Calculated properties

We ran r2SCAN meta-GGA on GaAlLaCaSi2 in C2/m, No. 12 and found that its average nearest-neighbor distance around Al (CN = 3) is 2.416 Å and its average nearest-neighbor distance around Ga (CN = 3) is 2.413 Å.
When Hf2Al3YN4 in Cm, No. 8 is calculated with r2SCAN+D3(BJ), the average nearest-neighbor distance around Al (CN = 3) is 2.074 Å and the average nearest-neighbor distance around Y (CN = 3) is 2.345 Å.
We ran r2SCAN meta-GGA on Rb4Al3GaSi2Ge2 in Imm2 and found that its average nearest-neighbor distance around Al (CN = 3) is 2.460 Å.